Formula  System  Functional  Shortest bond from adsorbate P to surface Rh [Å]  F-P bond length within the adsorbate [Å]
PF3 adsorbed on Al/Rh-terminated RhAl(110)  -  rev-vdW-DF2  2.18  1.58
PF3 adsorbed on PF3-covered Rh(111) (initial coverage 3.0 per nm²)  supercell area of 1.01 nm²  rev-vdW-DF2  2.14  1.58
PF2 on Si-terminated MnP-type RhSi(011), axes b < a < c  -  rev-vdW-DF2  2.23  1.60